Calculated properties

We ran r2SCAN ΔSCF on r2SCAN+rVV10 geometries on a C atom (in C3H10NSi; bonded to 3 H and Si; one of 3 alike) of reacted SiMe3(NHSiMe3) (split into C3H10NSi (on Hf) and C3H9Si (on O)) on HfO2(001) (monoclinic, clean surface) (coverage 0.95 per nm²) (remark: its lab check passed, but had no case like this; the surface is metastable, as it has a lower form; other products may be lower) and found that its C 1s binding energy (referenced to the vacuum level of the adsorbate-free surface, calibrated to one measured line) is 289.08 eV.

When an interstitial nitrogen atom complexed with bismuth at a substitutional site (N_i–Bi_Si) in diamond cubic silicon (charge +1, spin 1/2, about Cs symmetry, nucleus: Bi with 4 Si at 2.64 to 2.77 Å, part of the defect, 3.38 Å from the atom with the most spin) is calculated with PBEsol on HSE06 geometries (remark: sensitive to the k-mesh; the isotropic part lacks core polarization), the ²⁰⁹Bi isotropic hyperfine parameter a is 2719 MHz and the anisotropic ²⁰⁹Bi hyperfine constant b (A∥ = a + 2b) is 31.8 MHz.